Ru₂PtNi [P4mm, #99], (110) slab, thickness t = 7.6 Å by GGA-PBEsol (remark: doubtful: it includes the strain energy of another functional's geometry) → surface energy 2.89 J/m2
FeCoPt₂ [Pmmm, #47], (110) slab, thickness t = 8.7 Å by GGA-PBEsol → surface energy 2.04 J/m2
Hf2Pd [I4/mmm], (100) surface, 6.5 Å film by BLYP (remark: doubtful: it includes the strain energy of another functional's geometry) → surface energy 1.58 J/m2
CrB-type nickel monoboride, (001) slab, thickness t = 4.5 Å by PET-OMat-S (machine-learned potential) → surface energy 2.41 J/m2
YSc₅N₆ [C2/m, #12], (100) slab, thickness t = 4.9 Å by GGA-PBE → surface energy 2.95 J/m2
Ta6Mo [C2/m], (001) surface, 14.5 Å film by GGA-PBEsol → surface energy 3.06 J/m2
BeGeAs₂ [R3m, #160], (11-20) slab, thickness t = 3.8 Å by LDA → surface energy 0.85 J/m2
ScZr₃Si₄ [Imm2, #44], (100) slab, thickness t = 9.5 Å by LDA (remark: doubtful: it includes the strain energy of another functional's geometry) → surface energy 2.60 J/m2
hcp zinc metal [P6₃/mmc, #194], (0001) slab, thickness t = 12.4 Å by PBE+D3(BJ) → surface energy 0.81 J/m2; vs experiment: surface energy = 0.575 J/m² (hcp, single crystal, (0001) face, cleavage)
silicon(IV) oxide [Pna2₁, #33], (100) slab, thickness t = 10.2 Å by PBE+D4 (remark: doubtful: it includes the strain energy of another functional's geometry) → surface energy 2.03 J/m2; vs experiment: SiO2 (amorphous): mean surface energy = 0.259 J/m² (296 K, surface in air, HF solution calorimetry)
Mg₃Zn₂O₅ [Immm, #71], (001) slab, thickness t = 22.5 Å by MACE-MPA-0 (machine-learned potential) → surface energy 1.89 J/m2
Pd [Fm-3m], (111) surface, 17.9 Å film by r²SCAN (remark: doubtful: it includes the strain energy of another functional's geometry) → surface energy 1.48 J/m2; vs experiment: Pd (fcc, Fm-3m): mean surface energy = 2.1 J/m²
Hg2Zn3S5 [R3m], (11-20) surface, 7.8 Å film by PET-OMat-S (machine-learned potential) → surface energy 0.20 J/m2
NiCuSe₂S₂ [P2/m, #10], (110) slab, thickness t = 11.6 Å by GGA-PBE (remark: doubtful: it includes the strain energy of another functional's geometry) → surface energy 0.15 J/m2
HfCoNiSi₂ [I-4m2, #119], (100) slab, thickness t = 5.5 Å by r²SCAN (remark: doubtful: the cell's symmetry or starting geometry may have kept it from a lower structure) → surface energy 2.57 J/m2
NaMo3Se3 [P63/m], (0001) surface, 4.5 Å film by GGA-PBE (remark: doubtful: it includes the strain energy of another functional's geometry) → surface energy 0.93 J/m2
PbSnSSe [R3m, #160], (11-20) slab, thickness t = 6.3 Å by PET-OMAD-S (machine-learned potential) → surface energy 0.52 J/m2
monoclinic yttrium orthoniobate, (010) slab, thickness t = 16.4 Å by GGA-PBEsol → surface energy 1.30 J/m2
PtTe [R-3m, #166], (11-20) slab, thickness t = 4.0 Å by GGA-PBE → surface energy 0.74 J/m2
WMoGe₂Si₂ [Amm2, #38], (010) slab, thickness t = 7.0 Å by PET-OMat-S (machine-learned potential) → surface energy 1.72 J/m2
MnCoNi₂ [F-43m, #216], (110) slab, thickness t = 4.0 Å by MEAM (force field) → surface energy 1.65 J/m2
titanium(IV) oxide-II, (001) slab, thickness t = 12.2 Å by GGA-PBEsol → surface energy 1.23 J/m2; vs experiment: TiO2 (rutile, P42/mnm): mean surface energy = 2.2 J/m² (anhydrous surface)
Ca₂SbCl [P3m1, #156], (11-20) slab, thickness t = 4.6 Å by PET-OMAD-S (machine-learned potential) → surface energy 0.43 J/m2
MgZnO₂ [R3m, #160], (11-20) slab, thickness t = 4.9 Å by GGA-PBE → surface energy 1.12 J/m2
rh-diindium trioxide, (10-11) slab, thickness t = 9.2 Å by GGA-PBE → surface energy 1.32 J/m2
Nb2WMo2 [C2/m], (110) surface, 4.2 Å film by PET-MAD-S 1.6 (machine-learned potential) → surface energy 2.88 J/m2
Pd₂Co₃NiO₆ [C2/m, #12], (100) slab, thickness t = 21.4 Å by optB86b-vdW (remark: doubtful: it includes the strain energy of another functional's geometry) → surface energy 1.41 J/m2
Si₅C₂Ge₃ [I-4m2, #119], (100) slab, thickness t = 7.1 Å by r²SCAN (remark: doubtful: it includes the strain energy of another functional's geometry) → surface energy 1.12 J/m2
clausthalite (lead monoselenide), (110) slab, thickness t = 6.6 Å by PET-OMAD-S (machine-learned potential) → surface energy 0.61 J/m2
CaTlScN₂ [R3m, #160], (11-20) slab, thickness t = 3.4 Å by GGA-PBE (remark: doubtful: it includes the strain energy of another functional's geometry) → surface energy 1.04 J/m2
orthorhombic tungsten hemicarbide, (001) slab, thickness t = 7.8 Å by AM05 (remark: doubtful: it includes the strain energy of another functional's geometry) → surface energy 3.91 J/m2
GdCuAs2 [P4/nmm], (100) surface, 3.9 Å film by MACE-MPA-0 (machine-learned potential) → surface energy 0.84 J/m2